First-principles data

Ca5Pt2 (P-1) | vdW-DF3-opt2 | DOS near EF (about ±0.4 eV) 0.552 states/eV per atom
Sr2Ag2In (C2/c), (010) surface, 12.2 Å film | hybrid DFT (HSE06) | WF 2.90 eV
Fe4Ni5(100) surface (#139), slab thickness = 15.0 Å | hybrid DFT (HSE06) (remark: doubtful) | degree of spin polarisation around EF 6.58 %
NaIBr2(11-20) surface (#194), slab thickness = 11.5 Å | hybrid DFT (HSE06) | calculated band gap Eg 2.50 eV